Calculated properties

surface step CCHCH(O)CH2CC* + O* → CCCH2CH(O)CC* + OH* on the (110) face of tungsten / optB88-vdW//rev-vdW-DF2 (remark: not checked against measurements) / reaction energy with each species adsorbed separately: 1.16 eV
benzaldehyde adsorbed on Ru(0001), with a full layer of H in fcc hollows, coverage 0.99 per nm², intact / r2SCAN+rVV10 / slab deformation energy: 0.00 eV / ΔE_def of the adsorbate: 0.00 eV / interaction energy between the distorted adsorbate and distorted surface: -0.69 eV / dispersion component of the adsorption energy from the nonlocal correlation functional: -0.52 eV